First-principles data

NiMnF₄ (I4₁md) by a study of an altermagnet's splitting in HSE06 (with r²SCAN's k-mesh correction) (remark: from a coarse k-mesh) → mean altermagnetic spin-splitting energy calculated with the HSE06 hybrid functional 0.051 eV
iron orthosilicate (R3m) by a test of r²SCAN's magnetic order (no splitting calculated) → mean altermagnetic spin-splitting energy calculated with the HSE06 hybrid functional 0.000 eV
RbAgScF6 (Imma) by a study of an altermagnet's splitting in HSE06 (with r²SCAN+rVV10's k-mesh correction) → mean altermagnetic spin-splitting energy calculated with the HSE06 hybrid functional 0.043 eV
FeVO₃(OH) (Pmn2₁) by a test of r²SCAN+U's magnetic order (no splitting calculated) → mean altermagnetic spin-splitting energy calculated with the HSE06 hybrid functional 0.000 eV
KMn₂SbTe (I4mm) by a study of an altermagnet's splitting in HSE06 (with r²SCAN's k-mesh correction) → mean altermagnetic spin-splitting energy calculated with the HSE06 hybrid functional 0.248 eV
Mn₂F₅ (P-1) by a test of r²SCAN+U's magnetic order (no splitting calculated) → mean altermagnetic spin-splitting energy calculated with the HSE06 hybrid functional 0.000 eV
NaBiCu₂O₄ (P4/nmm) by a test of r²SCAN's magnetic order (no splitting calculated) → mean altermagnetic spin-splitting energy calculated with the HSE06 hybrid functional 0.000 eV
CsCr₂F₆ (P2₁2₁2₁) by a study of an altermagnet's splitting in HSE06 (with r²SCAN+rVV10's k-mesh correction) (remark: from a coarse k-mesh) → mean altermagnetic spin-splitting energy calculated with the HSE06 hybrid functional 0.001 eV
MnCrF₆ (C2/c) by a test of r²SCAN+U's magnetic order (no splitting calculated) → mean altermagnetic spin-splitting energy calculated with the HSE06 hybrid functional 0.000 eV
BaMoO₃ (P2₁/m) by a test of r²SCAN+U's magnetic order (no splitting calculated) → mean altermagnetic spin-splitting energy calculated with the HSE06 hybrid functional 0.000 eV
CuNiF₄ (I4₁md) by a study of an altermagnet's splitting in HSE06 (with r²SCAN+U's k-mesh correction) (remark: from a coarse k-mesh) → mean altermagnetic spin-splitting energy calculated with the HSE06 hybrid functional 0.036 eV
NiVO(PO₄) (C2/c) by a test of r²SCAN+U's magnetic order (no splitting calculated) → mean altermagnetic spin-splitting energy calculated with the HSE06 hybrid functional 0.000 eV
LiScCrSe₃ (P6₃22) by a test of r²SCAN+rVV10's magnetic order (no splitting calculated) → mean altermagnetic spin-splitting energy calculated with the HSE06 hybrid functional 0.000 eV
YCrO3 (Pnma) by a study of an altermagnet's splitting in HSE06 (with r²SCAN+U's k-mesh correction) → mean altermagnetic spin-splitting energy calculated with the HSE06 hybrid functional 0.019 eV
Ca₂CrNbO₆ (P2₁/c) by a study of an altermagnet's splitting in HSE06 (with r²SCAN+U's k-mesh correction) → mean altermagnetic spin-splitting energy calculated with the HSE06 hybrid functional 0.013 eV
Lu2Sc5Cr3N10 (C2) by a study of an altermagnet's splitting in HSE06 (with r²SCAN+rVV10's k-mesh correction) (remark: from a coarse k-mesh) → mean altermagnetic spin-splitting energy calculated with the HSE06 hybrid functional 0.055 eV